Simulation summary

surface reaction cyclo[C(CH3)(O)CHCCHCH](ads) → cyclo[C(CH3)(O)CHCCCH](ads) + H(ads) on Rh(100); harmonic transition-state theory on rev-vdW-DF2 (remark: this method missed its lab check on barriers); log10 of the forward rate constant in s⁻¹ at 200 °C 8.2; log10 of the forward rate constant in s⁻¹ at 300 °C 9.1; log10 of the forward rate constant in s⁻¹ at 400 °C 9.8; log10(k_rev/s⁻¹) at 300 °C, per site at unit coverages 8.9
β-ZrF4(100) with one additional formula unit of ZrF4, reaction Zr* + 4 F* + 3 HI(g) → ZrFI3(g) + 3 HF(g) at the added Zr atom (originally bonded to 6 F), 1.54 nm² surface cell; r²SCAN+rVV10 (remark: this method missed its lab check on which materials etch); overall ΔE per removed atom 2.92 eV